Compound	System	Method	Remark	Result
silicon ingress at the (110) face of niobium	1.6 Si atoms/nm², from its most stable site on the surface to that 2.15 to 4.3 Å deep	BEEF-vdW + harmonic transition-state theory on rescaled rev-vdW-DF2 geometries and vibrations	not checked against measurements; a lower route may have been missed; the saddle leads to a state with a displaced host atom	log₁₀(k/s⁻¹) at 200 °C -24.3; log₁₀(k/s⁻¹) at 300 °C -17.9; log₁₀(k/s⁻¹) at 400 °C -13.4
hydrogenated amorphous Si network (H12Si108) in which 10% of the atoms are H	reaction Si-H + HCl → Si-Cl + H2 of one molecule with one Si-H bond, at one 1.5 Å bond picked as typical, with the attacked Si bonded to H at 1.50, Si at 2.38, Si at 2.39 and Si at 2.41 Å, and the leaving H to 1 Si	transition-state theory on r2SCAN+rVV10	not checked against measurements; a learned potential made the glass; may be several orders of magnitude too high; no tunnelling or back reaction	log₁₀ k (k in s⁻¹, from the reactant complex, 25 °C) 6.2
O out-diffusion at the W(100) surface	1.2 O atoms/nm², from its most stable site 2.15 to 4.3 Å deep to that up to 2.15 Å deep	rev-vdW-DF2 + harmonic transition-state theory	this method missed its lab check	log₁₀(k/s⁻¹) at 200 °C 11.8; log₁₀(k/s⁻¹) at 300 °C 12.0; log₁₀(k/s⁻¹) at 400 °C 12.2
nitrogen ingress at the stepped (211) face of iridium	the most weakly bound atom of an adsorbed layer of 5.5 N atoms/nm² (4 per cell), with the others left on the surface, from its most stable site up to 2.15 Å deep to that 2.15 to 4.3 Å deep	RPBE + harmonic transition-state theory on rescaled rev-vdW-DF2 geometries and vibrations	not checked against measurements	log₁₀(k/s⁻¹) at 200 °C -12.7; log₁₀(k/s⁻¹) at 300 °C -8.2; log₁₀(k/s⁻¹) at 400 °C -5.0
outward diffusion of H at the Si/Ti-terminated C54-TiSi2(131) surface	axes a < b < c, the most weakly bound atom of an adsorbed layer of 9.5 H atoms/nm² (7 per cell), with the others left on the surface, from its most stable site up to 2.15 Å deep to that on the surface, no tunneling	rev-vdW-DF2 + harmonic transition-state theory	not checked against measurements	log₁₀(k/s⁻¹) at 200 °C 10.7; log₁₀(k/s⁻¹) at 300 °C 11.1; log₁₀(k/s⁻¹) at 400 °C 11.4
glassy HfAl2O5	reaction Al-O + H2 → Al-H + H-O of one molecule with one Al-O bond, at one 1.79 Å bond picked as typical, with the attacked Al bonded to 4 O, and the leaving O to 2 Al and 2 Hf at angles of 107°, 109° and 110° to the bond	transition-state theory on r2SCAN+rVV10	not checked against measurements; a learned potential made the glass; other bonds change too; the search is unsure in glasses with a metal; the attacked bond doesn't fully break; no tunnelling or back reaction	log₁₀ k (k in s⁻¹, from the reactant complex, 400 °C) 5.4; log10 of the rate in s⁻¹, normalized per bond, at the equilibrium gas loading for 1 bar and 400 °C -14.7; log₁₀ k (k in s⁻¹, from the reactant complex, 900 °C) 8.6; log10 of the rate in s⁻¹, normalized per bond, at the equilibrium gas loading for 1 bar and 900 °C -5.8
inward diffusion of H at the stepped Rh(211) surface	the most weakly bound atom of an adsorbed layer of 9.9 H atoms/nm² (7 per cell), with the others left on the surface, from its most stable site on the surface to that up to 2.15 Å deep, no tunneling	RPBE + harmonic transition-state theory on rescaled rev-vdW-DF2 geometries and vibrations	not checked against measurements; the saddle leads to a state with another adatom moved	log₁₀(k/s⁻¹) at 200 °C 5.1; log₁₀(k/s⁻¹) at 300 °C 6.5; log₁₀(k/s⁻¹) at 400 °C 7.5
amorphous SiO2 network averaging 1/6 OH group per Si atom (model stoichiometry Si36O75H6)	reaction Si-OH + HBr → Si-Br + H2O of one molecule with one Si-OH bond, at one 1.62 Å bond picked for a low transition state, with the attacked Si bonded to 4 O, and the leaving O to 1 H and 1 Si at an angle of 124° to the bond	transition-state theory on r2SCAN+rVV10	not checked against measurements; the glass is a bond-switching model; may be several orders of magnitude too high; no tunnelling or back reaction	log₁₀ k (k in s⁻¹, from the reactant complex, 25 °C) -2.2; log10 of the rate in s⁻¹, normalized per bond, at the equilibrium gas loading for 1 bar and 25 °C -8.6
outward diffusion of hydrogen at the Si-terminated hexagonal MoSi2(10-11) surface	the most weakly bound atom of an adsorbed layer of 9.8 H atoms/nm² (7 per cell), with the others left on the surface, from its most stable site 2.15 to 4.3 Å deep to that up to 2.15 Å deep, no tunneling	BEEF-vdW + harmonic transition-state theory on rescaled rev-vdW-DF2 geometries and vibrations	not checked against measurements	log₁₀(k/s⁻¹) at 200 °C 8.9; log₁₀(k/s⁻¹) at 300 °C 9.7; log₁₀(k/s⁻¹) at 400 °C 10.2
migration of the O atom deeper into ScSi at its Sc-terminated (010) surface	axes c < a < b, the most weakly bound atom of an adsorbed layer of 5.2 O atoms/nm² (3 per cell), with the others left on the surface, from its most stable site up to 2.15 Å deep to that 2.15 to 4.3 Å deep	r2SCAN+rVV10 + harmonic transition-state theory on rescaled rev-vdW-DF2 geometries and vibrations	not checked against measurements; rough, as the saddle is mainly a motion of other atoms; the saddle leads to a state with a displaced host atom	log₁₀(k/s⁻¹) at 200 °C 3.1; log₁₀(k/s⁻¹) at 300 °C 4.9; log₁₀(k/s⁻¹) at 400 °C 6.2
inward diffusion of O at the N-terminated ε-TaN(10-11) surface	the most weakly bound atom of an adsorbed layer of 4.8 O atoms/nm² (4 per cell), with the others left on the surface, from its most stable site up to 2.15 Å deep to that 2.15 to 4.3 Å deep	rev-vdW-DF2 + harmonic transition-state theory	not checked against measurements; metastable, as a structure with another adatom moved lies lower; the saddle leads to a state with a displaced host atom	log₁₀(k/s⁻¹) at 200 °C -16.2; log₁₀(k/s⁻¹) at 300 °C -11.0; log₁₀(k/s⁻¹) at 400 °C -7.4
O out-diffusion at the stepped Ru(10-15) surface	the most weakly bound atom of an adsorbed layer of 14.8 O atoms/nm² (15 per cell), with the others left on the surface, from its most stable site up to 2.15 Å deep to that on the surface	r2SCAN+rVV10 + harmonic transition-state theory on rescaled rev-vdW-DF2 geometries and vibrations	not checked against measurements; the highest saddle may be that of a move along the surface	log₁₀(k/s⁻¹) at 200 °C 5.4; log₁₀(k/s⁻¹) at 300 °C 6.7; log₁₀(k/s⁻¹) at 400 °C 7.7
migration of the B atom deeper into ZrSi2 at its Si-terminated (021) surface	axes c < a < b, 1.6 B atoms/nm², from its most stable site on the surface to that up to 2.58 Å deep	BEEF-vdW + harmonic transition-state theory on rescaled rev-vdW-DF2 geometries and vibrations	not checked against measurements; the saddle leads to a state with a displaced host atom	log₁₀(k/s⁻¹) at 200 °C 0.0; log₁₀(k/s⁻¹) at 300 °C 2.3; log₁₀(k/s⁻¹) at 400 °C 4.0
O in-diffusion at Ni/Si-terminated NiSi(010)	axes b < a < c, the most weakly bound atom of an adsorbed layer of 10.4 O atoms/nm² (6 per cell), with the others left on the surface, from its most stable site on the surface to that up to 2.15 Å deep	RPBE + harmonic transition-state theory on rescaled rev-vdW-DF2 geometries and vibrations	not checked against measurements; a whole plane shifted sideways, so it may depend on the slab's size	log₁₀(k/s⁻¹) at 200 °C -13.4; log₁₀(k/s⁻¹) at 300 °C -8.8; log₁₀(k/s⁻¹) at 400 °C -5.5
glassy HfSiO4	reaction Si-O + HBr → Si-Br + H-O of one molecule with one Si-O bond, at one 1.61 Å bond picked for a low transition state, with the attacked Si bonded to 4 O, and the leaving O to 1 Si and 1 Hf at an angle of 109° to the bond	transition-state theory on r2SCAN+rVV10	not checked against measurements; a learned potential made the glass; other bonds change too; may be several orders of magnitude too high; the search is unsure in glasses with a metal; the molecule is no longer intact at the start; rough, as the saddle's unstable mode wasn't resolved; the attacked bond doesn't fully break; a higher saddle may lie on the way; no tunnelling or back reaction	log₁₀ k (k in s⁻¹, from the reactant complex, 25 °C) 3.1
migration of the Cl atom deeper into Al3Ti at its Al-terminated (110) surface	1.4 Cl atoms/nm², from its most stable site on the surface to that 2.15 to 5 Å deep	RPBE + harmonic transition-state theory on rescaled rev-vdW-DF2 geometries and vibrations	not checked against measurements; the saddle leads to a state with a displaced host atom	log₁₀(k/s⁻¹) at 200 °C -50.1; log₁₀(k/s⁻¹) at 300 °C -39.4; log₁₀(k/s⁻¹) at 400 °C -31.8
inward diffusion of N at the Co/Si-terminated CoSi(100) surface	1.3 N atoms/nm², from its most stable site on the surface to that up to 2.15 Å deep	BEEF-vdW + harmonic transition-state theory on rescaled rev-vdW-DF2 geometries and vibrations	not checked against measurements	log₁₀(k/s⁻¹) at 200 °C -11.7; log₁₀(k/s⁻¹) at 300 °C -7.4; log₁₀(k/s⁻¹) at 400 °C -4.4